AuSbS (Pnma, #62), (100) slab by DFT-r2SCAN => E_surf 0.14 J m⁻²
half-Heusler LaPdBi, (210) slab by r2SCAN+rVV10 => E_surf 1.15 J m⁻²
Ba2MgAsP (Cmc21, #36) by DFT-r2SCAN => V/N 31.6 Å3/atom
CsSbCl4 (P2/c) by vdW-DF3-opt2 => V/N 33.1 Å3/atom
Sr32TaV7N32 (P1, #1) by DFT-r2SCAN => density 4.66 g/cm3, decomposition energy (negative if stable) 25 meV per atom, cohesion energy 4.60 eV atom⁻¹
CuAlP2S6 (P21/c, #14) by r2SCAN+D4 => E_exf 16.3 meV Å⁻²
BaPtGa (P213), (201) surface by DFT-r2SCAN => E_surf 0.74 J m⁻²
ullmannite-type IrSbSe, He interstitial (He(i)) by DFT-r2SCAN => Δμ_tot of the cell upon incorporation of a single He atom 0.00 Bohr magnetons